Simulation summary

- Ge2STe (Cm), under biaxial strain of -0.5% in the (001) plane: r²SCAN0 calculated VBM–CBM gap 1.40 eV
- BaAlAu2Ga (I-4m2): PET-OMat-S (machine-learned potential) incompressibility 54 GPa
- double perovskite Ba2ScTaO6 (Fm-3m): r²SCAN+D3(BJ)-ATM (remark: without LO-TO splitting) ω_max(Γ) 820 cm^-1
- molybdenum mononitride (P6_3/mmc), +1% [0001] uniaxial strain, lateral dimensions fixed: MACE-MPA-0 (machine-learned potential) E_strain 2.638 meV/atom, tension-positive uniaxial stress 8.387 GPa
- VMo3N4 (P-6m2): r2SCAN electrical resistivity at 300 K 29.4 μΩ-cm
- Te2AsPSe (C2/m): HSE06+D3(BJ) calculated VBM–CBM gap 0.66 eV
- Cs2RbIrCl6 (Fm-3m): vdW-DF3-opt2 calculated VBM–CBM gap 1.95 eV
- HfThSi2O8 (I-4m2): MS1 formation enthalpy -3.31 eV atom⁻¹
- LuInNb2O8 (Cm): r2SCAN directional harmonic mean hole mass ⟨1/m_h*⟩⁻¹ 3.297 m0
- Cu2ZnIn2Se5 (Cm): SCAN0 calculated minimum vertical band gap 1.543 eV
- Ba4RhAsCl2 (P2/m): r2SCAN mean bond length at the Cl site for 6-fold coordination 3.406 Å
- Ti2Mo2C3 (C2/m): MACE-MPA-0 (machine-learned potential) modulus of rigidity (Hill average) 131.1 GPa, Young's modulus (Voigt–Reuss–Hill average) 326.5 GPa, ν_H 0.245, longitudinal wave velocity of the polycrystalline aggregate 7.622 km s⁻¹, transverse elastic wave velocity in the polycrystal 4.428 km s⁻¹, θ_D from elastic constants 648.3 K
- Pt4I5Br3 (P1): r²SCAN+SOC (remark: doubtful) directional harmonic mean hole mass ⟨1/m_h*⟩⁻¹ 2.693 m0
- BaO3 (Aea2): r2SCAN softest optical mode frequency at q = 0 (negative if unstable) 43.64 cm^-1, mean electronic dielectric constant ε_∞ 2.981, mean long-wavelength refractive index 1.726
- CsRb2Au3Sb2 (R-3m), lattice parameters set to CsRb2Au3As2 values: HSE06 calculated VBM–CBM gap 1.41 eV
- Ta3MoAsP3 (Amm2): PBEsol incompressibility 211 GPa